Calculations on Gd4O5 [P2, No. 3] with r2SCAN meta-GGA yield a calculated least direct gap of 0.40 eV. With HSE06 hybrid DFT, we obtain for Rb2TlGaO4 [I-4] a calculated least direct gap of 2.79 eV and a calculated band gap with spin-orbit coupling of 2.80 eV. Calculations on Ge2SiO6 [Ibam] with HSE06 hybrid DFT yield a calculated least direct gap of 5.95 eV, a density of 3.21 g/cm³ and an energy above competing phases of 34 meV/atom. Calculations on ZrV2S5 [C2] with r2SCAN+rVV10 yield a calculated least direct gap of 0.27 eV.